DFT results

When NbMoSe2Te2 in P3m1, #156 is calculated with optB88-vdW, the density of states within about 0.2 eV of the Fermi energy is 0.557 states/eV per atom.